Computed values

PBEsol+D3(BJ) gives a (110)-oriented surface of cubic GaN (t<sub>film</sub> = 9.6 Å) (remark: doubtful: it includes the strain energy of another functional's geometry) a γ<sub>surf</sub> of 2.50 J/m^2.
SevenNet-0+D3(BJ) (machine-learned potential) gives a (010)-oriented surface of HfGeO<sub>4</sub> (Cmmm) (t<sub>film</sub> = 10.0 Å) a γ<sub>surf</sub> of 1.51 J/m^2.
SevenNet-l3i5 (machine-learned potential) gives a (110)-oriented surface of LiAg<sub>2</sub>Ga (Fm-3m) (t<sub>film</sub> = 9.0 Å) a γ<sub>surf</sub> of 0.65 J/m^2.
GGA-PBE gives a (11-20)-oriented surface of ordered GaP<sub>0.5</sub>Sb<sub>0.5</sub> (P3m1) (t<sub>film</sub> = 8.3 Å) a γ<sub>surf</sub> of 0.34 J/m^2.